Computed values

Within DFT (r2SCAN), the copper tin sulfide Cu3SnS4 (P-43m, No. 215) is found to have a formation energy of -0.43 eV per atom.
Within r²SCAN+rVV10, β-MoB2 is found to have a formation energy of -0.46 eV per atom. As measured, MoB2 (hexagonal, P6/mmm) has a formation enthalpy of -96.3 kJ/mol (298 K).
BaAg intermetallic (Pnma, No. 62) was studied in DFT (PBEsol), where its formation energy equals -0.24 eV per atom.
the calcium aluminum phosphide Ca3AlP3 (Cmce, No. 64) was studied in DFT (r2SCAN), where its formation energy equals -1.25 eV per atom.
CaTbAl4 intermetallic (P-3m1, No. 164) was studied in BEEF-vdW, where its formation energy equals -0.41 eV per atom.
Within DFT (r2SCAN), the rubidium barium mercury fluoride Rb2BaHgF6 (P21/c, No. 14) is found to have a formation energy of -2.87 eV per atom.
Within DFT (r2SCAN), Y2TeS2 (Immm, No. 71) is found to have a formation energy of -2.18 eV per atom.
Within r²SCAN+rVV10, the cesium lutetium telluride CsLuTe2 (P-3m1, No. 164) is found to have a formation energy of -1.56 eV per atom.